Si-Zr-O glass (cation ratio Si:Zr = 93:7) was studied in r²SCAN+rVV10 (remark: a learned potential made the glass), where its mean Born charge (O) equals -1.66 e, its mean Born charge (Si) equals 3.25 e and its mean Born charge (Zr) equals 4.16 e.
Within r²SCAN+rVV10, AlHfTaO<sub>x</sub> glass (Al:Hf:Ta = 60:31:9) (remark: a learned potential made the glass) is found to have a mean Born charge (Al) of 2.94 e, a mean Born charge (Hf) of 4.71 e, a mean Born charge (O) of -2.12 e and a mean Born charge (Ta) of 5.25 e.
Within r²SCAN+rVV10, Sn-Ga-In-O glass (cation ratio Sn:Ga:In = 71:21:8) (remark: a learned potential made the glass) is found to have a mean Born charge (Ga) of 3.11 e, a mean Born charge (In) of 3.38 e, a mean Born charge (O) of -2.07 e and a mean Born charge (Sn) of 4.12 e.
Within r²SCAN+rVV10, amorphous Zr60Ti40 oxide (remark: a learned potential made the glass) is found to have a mean Born charge (O) of -2.59 e, a mean Born charge (Ti) of 4.96 e and a mean Born charge (Zr) of 5.32 e.
AlSrTiO<sub>x</sub> glass (Al:Sr:Ti = 50:32:18) was studied in r²SCAN+rVV10 (remark: a learned potential made the glass), where its mean Born charge (Al) equals 2.66 e, its mean Born charge (O) equals -1.96 e, its mean Born charge (Sr) equals 2.49 e and its mean Born charge (Ti) equals 3.78 e.
HfScLaO<sub>x</sub> glass (Hf:Sc:La = 54:25:21) was studied in r²SCAN+rVV10 (remark: a learned potential made the glass), where its mean Born charge (Hf) equals 4.91 e, its mean Born charge (La) equals 4.23 e, its mean Born charge (O) equals -2.52 e and its mean Born charge (Sc) equals 3.75 e.
Within r²SCAN+rVV10, NbSiTeO<sub>x</sub> glass (Nb:Si:Te = 35:7:58) (remark: a learned potential made the glass) is found to have a mean Born charge (Nb) of 6.33 e, a mean Born charge (O) of -2.30 e, a mean Born charge (Si) of 3.98 e and a mean Born charge (Te) of 4.33 e.
Within r²SCAN+rVV10, silicon boron oxide glass (B/(Si+B) = 0.08) (remark: a learned potential made the glass; the cells have voids) is found to have a mean Born charge (B) of 2.20 e, a mean Born charge (O) of -1.60 e and a mean Born charge (Si) of 3.22 e.
Within r²SCAN+rVV10, AlSiYO<sub>x</sub> glass (Al:Si:Y = 57:36:7) (remark: a learned potential made the glass) is found to have a mean Born charge (Al) of 2.75 e, a mean Born charge (O) of -1.76 e, a mean Born charge (Si) of 3.18 e and a mean Born charge (Y) of 3.54 e.
Si–Te glass (18 at.% Si and 82 at.% Te) was studied in r²SCAN+rVV10 (remark: a learned potential made the glass), where its mean Born charge (Si) equals 2.09 e and its mean Born charge (Te) equals -0.46 e.
Within r²SCAN+rVV10, InSiSnO<sub>x</sub> glass (In:Si:Sn = 75:19:6) (remark: a learned potential made the glass) is found to have a mean Born charge (In) of 3.28 e, a mean Born charge (O) of -2.04 e, a mean Born charge (Si) of 3.27 e and a mean Born charge (Sn) of 3.96 e.
Within r²SCAN+rVV10, Zn-doped In<sub>2</sub>O<sub>3</sub> glass (12 cation % Zn) (remark: a learned potential made the glass) is found to have a mean Born charge (In) of 3.25 e, a mean Born charge (O) of -2.17 e and a mean Born charge (Zn) of 2.16 e.
Si–Se glass (21 at.% Si and 79 at.% Se) was studied in r²SCAN+rVV10 (remark: a learned potential made the glass), where its mean Born charge (Se) equals -0.59 e and its mean Born charge (Si) equals 2.22 e.
Within r²SCAN+rVV10, amorphous Si58Ca42 oxynitride with 18% N (remark: a learned potential made the glass) is found to have a mean Born charge (Ca) of 2.37 e, a mean Born charge (N) of -2.14 e, a mean Born charge (O) of -1.86 e and a mean Born charge (Si) of 3.04 e.
Within r²SCAN+rVV10, LaAlTiNbO<sub>x</sub> glass (La:Al:Ti:Nb = 59:22:11:8) (remark: a learned potential made the glass) is found to have a mean Born charge (Al) of 2.73 e, a mean Born charge (La) of 4.13 e, a mean Born charge (Nb) of 5.34 e, a mean Born charge (O) of -2.40 e and a mean Born charge (Ti) of 4.21 e.
Within r²SCAN+rVV10, (Zr<sub>0.56</sub>Hf<sub>0.44</sub>)O<sub>2</sub> glass (remark: a learned potential made the glass) is found to have a mean Born charge (Hf) of 5.04 e, a mean Born charge (O) of -2.55 e and a mean Born charge (Zr) of 5.15 e.
Within r²SCAN+rVV10, TaAlHfO<sub>x</sub> glass (Ta:Al:Hf = 65:27:8) (remark: a learned potential made the glass) is found to have a mean Born charge (Al) of 3.15 e, a mean Born charge (Hf) of 5.21 e, a mean Born charge (O) of -2.30 e and a mean Born charge (Ta) of 5.79 e.
As–Se–S glass (26 at.% As, 43 at.% Se and 31 at.% S) was studied in r²SCAN+rVV10 (remark: a learned potential made the glass), where its mean Born charge (As) equals 1.78 e, its mean Born charge (S) equals -0.84 e and its mean Born charge (Se) equals -0.49 e.
Within r²SCAN+rVV10, HfSiLuAlO<sub>x</sub> glass (Hf:Si:Lu:Al = 50:23:14:13) (remark: a learned potential made the glass) is found to have a mean Born charge (Al) of 2.99 e, a mean Born charge (Hf) of 4.72 e, a mean Born charge (Lu) of 3.72 e, a mean Born charge (O) of -2.19 e and a mean Born charge (Si) of 3.46 e.
zirconium silicon strontium oxide glass (Si/(Zr+Si+Sr) = 0.15, Sr/(Zr+Si+Sr) = 0.09) was studied in r²SCAN+rVV10 (remark: a learned potential made the glass), where its mean Born charge (O) equals -2.43 e, its mean Born charge (Si) equals 3.58 e, its mean Born charge (Sr) equals 2.64 e and its mean Born charge (Zr) equals 5.07 e.
Within r²SCAN+rVV10, SiLaO<sub>x</sub> glass (Si:La = 63:37) (remark: a learned potential made the glass) is found to have a mean Born charge (La) of 3.99 e, a mean Born charge (O) of -1.93 e and a mean Born charge (Si) of 3.23 e.
ZnAlO<sub>x</sub> glass (Zn:Al = 62:38) was studied in r²SCAN+rVV10 (remark: a learned potential made the glass), where its mean Born charge (Al) equals 2.67 e, its mean Born charge (O) equals -1.92 e and its mean Born charge (Zn) equals 2.04 e.
Zn-doped In<sub>2</sub>O<sub>3</sub> glass (8 cation % Zn) was studied in r²SCAN+rVV10 (remark: a learned potential made the glass), where its mean Born charge (In) equals 3.25 e, its mean Born charge (O) equals -2.16 e and its mean Born charge (Zn) equals 2.14 e.
Within r²SCAN+rVV10, Si-B-O-N glass (cation ratio Si:B = 55:45, N/(N+O) = 0.5) (remark: a learned potential made the glass; the cells have voids) is found to have a mean Born charge (B) of 2.09 e, a mean Born charge (N) of -2.09 e, a mean Born charge (O) of -1.75 e and a mean Born charge (Si) of 3.27 e.